compound, symmetry, system, functional, remark, result
A15 Mo₃Al, -, (001) plane strained biaxially by +2.4%, EAM (force field), -, E_strain 24.45 meV/atom; average in-plane stress (tensile positive) 9.747 GPa
Al₄SbAs₃, P4̄3m, in the Ga₄SbAs₃ lattice, HSEsol, -, theoretical energy gap 1.32 eV
Zn3S2Se, P3m1, +1.2% biaxial strain in the (11-20) plane, GW (G₀W₀@PBEsol), -, theoretical energy gap 2.13 eV
Cd₃Zn₃P₄, P4̄2m, -, PET-OMat-S (machine-learned potential), -, average volume per atom 21.6 Å³ per atom
In3SbBi2, Pmm2, "+2% biaxial strain in the (001) plane, other dimensions held", PBE+D3, doubtful, DOS near E_F (about ±0.4 eV) 0.308 states/eV per atom; E_strain 6.721 meV/atom
Rb₂FBr, P4/mbm, 2 GPa, PBE, -, relative change in volume ΔV/V_0 -11.08 %
LaYSc₂O₆, R32, 8 GPa, PBE, -, relative change in volume ΔV/V_0 -4.789 %
TaNb₄N₅, C2/m, 5 GPa, PBEsol, -, average volume per atom 10.4 Å³ per atom
CsLiTa2O6, Fm-3m, at 2.5 GPa, PET-OMat-S (machine-learned potential), -, arithmetic mean of the Voigt and Reuss shear moduli 119.8 GPa; Hill-averaged Young's modulus 298.6 GPa; elastic constant C11 407.2 GPa; elastic constant C12 90.60 GPa; elastic constant C44 99.30 GPa; isotropic Poisson ratio (VRH) 0.246
HfZr3O8, P-4m2, -1% uniaxial strain along [110], PET-MAD-S 1.6+D3(BJ) (machine-learned potential), -, E_strain 1.500 meV/atom; longitudinal stress in uniaxial tension (+) or compression (−) -4.359 GPa
RuMo₂Si₆, P3̄m1, 3 GPa, r2SCAN, -, average volume per atom 15.1 Å³ per atom
InS, -, free-standing 2D crystal, HSE06@PBE, -, IP 6.92 eV
CdZn₂O₃, P3m1, -, LDA, -, formation energy per atom -1.50 eV per atom
Ge₅Si₃, P3m1, +3.6% axial strain in the [11̄00] direction, PBE0, "doubtful: the step to a band edge, which was taken from another method's bands, may not hold here", theoretical energy gap 0.00 eV
V₂SnGeH₂, Pmm2, -, PBEsol, -, a 3.236 Å; b lattice parameter 3.744 Å; length of lattice vector c 5.624 Å; theoretical density 7.195 g cm⁻³; ⟨d_NN⟩ 2.094 Å
TlAlSb₂, P4̄m2, -, PBEsol, -, arithmetic mean of the Voigt and Reuss shear moduli 20.86 GPa; Hill-averaged Young's modulus 54.02 GPa; elastic constant C11 76.08 GPa; elastic constant C12 23.18 GPa; elastic constant C13 34.11 GPa; elastic constant C33 60.40 GPa